{"compound": "LaWO₄", "space_group": "I4₁/a, tetragonal", "method": "PET-OMat-S (machine-learned potential)", "lowest optical phonon at the zone centre (negative if imaginary) [cm⁻¹]": -38.74}
{"compound": "TiCo₂Sn", "space_group": "P4/mmm, tetragonal", "system": "under biaxial strain of +1% in the (001) plane, other dimensions fixed", "method": "PBEsol", "lowest optical phonon at the zone centre (negative if imaginary) [cm⁻¹]": 132.2}
{"compound": "YGaPbSi", "space_group": "P4/mmm", "method": "PBEsol", "lowest optical phonon at the zone centre (negative if imaginary) [cm⁻¹]": 38.05}
{"compound": "ScZn₂SbO₆", "space_group": "R3, rhombohedral", "method": "MACE-MPA-0 (machine-learned potential)", "lowest optical phonon at the zone centre (negative if imaginary) [cm⁻¹]": 84.05}
{"compound": "ordered Zn₂Si₀.₅Ge₀.₅O₄", "space_group": "C2/m, monoclinic", "method": "rigid-ion Morse (force field)", "lowest optical phonon at the zone centre (negative if imaginary) [cm⁻¹]": 75.81}
{"compound": "Fe₄Al₃Ge", "space_group": "P4/mmm, tetragonal", "method": "PBEsol", "lowest optical phonon at the zone centre (negative if imaginary) [cm⁻¹]": 122.5}
{"compound": "InNbBr₅", "space_group": "Imma, orthorhombic", "method": "PET-MAD-S 1.6 (machine-learned potential)", "lowest optical phonon at the zone centre (negative if imaginary) [cm⁻¹]": -28.66}
{"compound": "Sc₂Ag₂Cu₂InSn", "space_group": "P-4m2, tetragonal", "method": "HSE06", "lowest optical phonon at the zone centre (negative if imaginary) [cm⁻¹]": 39.39}
{"compound": "TiNi2Zn", "space_group": "P4/mmm", "method": "PET-OMat-S (machine-learned potential)", "lowest optical phonon at the zone centre (negative if imaginary) [cm⁻¹]": 156.2}
{"compound": "GeH₃Cl", "space_group": "Cmc2₁, orthorhombic", "method": "rVV10", "lowest optical phonon at the zone centre (negative if imaginary) [cm⁻¹]": 52.41}
{"compound": "Sr₅Cd", "space_group": "P4/mmm, tetragonal", "method": "PBEsol", "lowest optical phonon at the zone centre (negative if imaginary) [cm⁻¹]": 36.66}
{"compound": "Ir5Al7", "space_group": "P3m1", "method": "SevenNet-0 (machine-learned potential)", "lowest optical phonon at the zone centre (negative if imaginary) [cm⁻¹]": 23.45}
{"compound": "NbFeAs", "space_group": "P-62m", "method": "LDA", "remark": "not the ground state", "lowest optical phonon at the zone centre (negative if imaginary) [cm⁻¹]": 83.03}
{"compound": "Fr4AgBr3", "space_group": "Cmmm", "method": "PBEsol", "lowest optical phonon at the zone centre (negative if imaginary) [cm⁻¹]": 17.92, "onset of strong absorption (10 per μm) [eV]": 2.277, "reflectance at 589 nm [%]": 17.29, "refractive index at 589 nm": 2.423, "extinction coefficient at 589 nm": 0.030, "refractive index at 193 nm": 1.781}
{"compound": "Ge₆Se₅Te", "space_group": "C2/m, monoclinic", "method": "PET-MAD-S 1.6 (machine-learned potential)", "lowest optical phonon at the zone centre (negative if imaginary) [cm⁻¹]": -95.86}
{"compound": "MoPt7", "space_group": "P-6m2", "method": "HISS", "lowest optical phonon at the zone centre (negative if imaginary) [cm⁻¹]": 40.99}
{"compound": "ordered AlAs₀.₈Sb₀.₂", "space_group": "Imm2, orthorhombic", "method": "PET-MAD-S 1.6 (machine-learned potential)", "lowest optical phonon at the zone centre (negative if imaginary) [cm⁻¹]": 64.17}
{"compound": "CuAlF₄", "space_group": "P-43m, cubic", "method": "SevenNet-l3i5 (machine-learned potential)", "lowest optical phonon at the zone centre (negative if imaginary) [cm⁻¹]": 80.79}
{"compound": "CeCu2Si2", "space_group": "I4/mmm", "system": "at 12 GPa", "method": "r2SCAN", "lowest optical phonon at the zone centre (negative if imaginary) [cm⁻¹]": 98.48}
{"compound": "Ga₆NP₄As", "space_group": "P3m1, trigonal", "method": "PBEsol", "lowest optical phonon at the zone centre (negative if imaginary) [cm⁻¹]": 48.18}
{"compound": "PdCoAu6", "space_group": "I4/mmm", "method": "EAM (force field)", "lowest optical phonon at the zone centre (negative if imaginary) [cm⁻¹]": 61.84}
{"compound": "Zn₂HgS₂Te", "space_group": "Cm, monoclinic", "method": "PET-MAD-S 1.6 (machine-learned potential)", "lowest optical phonon at the zone centre (negative if imaginary) [cm⁻¹]": 30.86}
{"compound": "FeBiO₄", "space_group": "I4₁md, tetragonal", "method": "PET-OMat-S (machine-learned potential)", "lowest optical phonon at the zone centre (negative if imaginary) [cm⁻¹]": -56.64}
{"compound": "Sn₈GeC₇", "space_group": "P-4, tetragonal", "method": "PET-OMat-S (machine-learned potential)", "lowest optical phonon at the zone centre (negative if imaginary) [cm⁻¹]": -92.90}
{"compound": "ordered Sc₂Si₀.₅Ge₀.₅Te", "space_group": "P2/m, monoclinic", "method": "MACE-MPA-0 (machine-learned potential)", "lowest optical phonon at the zone centre (negative if imaginary) [cm⁻¹]": 78.47}
{"compound": "Hg2PoTe", "space_group": "P4/mmm", "system": "+3% uniaxial strain along [110]", "method": "LDA", "lowest optical phonon at the zone centre (negative if imaginary) [cm⁻¹]": 10.70}
{"compound": "RbCl₃", "space_group": "R-3m, rhombohedral", "method": "r2SCAN", "lowest optical phonon at the zone centre (negative if imaginary) [cm⁻¹]": 50.54}
{"compound": "β-SrSi2", "space_group": "I41/amd", "method": "PET-OMat-S (machine-learned potential)", "lowest optical phonon at the zone centre (negative if imaginary) [cm⁻¹]": 118.6}
{"compound": "UBC", "space_group": "Cmcm, orthorhombic", "system": "+0.8% equibiaxial strain in (001)", "method": "PET-OMat-S (machine-learned potential)", "lowest optical phonon at the zone centre (negative if imaginary) [cm⁻¹]": 117.1}
{"compound": "Mg4IrPtAl2", "space_group": "P-6m2", "method": "PET-OMAD-S (machine-learned potential)", "lowest optical phonon at the zone centre (negative if imaginary) [cm⁻¹]": 72.15}
{"compound": "Cd3HgZn4S8", "space_group": "R3m", "method": "Stillinger-Weber (force field)", "lowest optical phonon at the zone centre (negative if imaginary) [cm⁻¹]": 28.57}
{"compound": "CrFe", "space_group": "Pmma, orthorhombic", "method": "PET-OMat-S (machine-learned potential)", "lowest optical phonon at the zone centre (negative if imaginary) [cm⁻¹]": -27.81}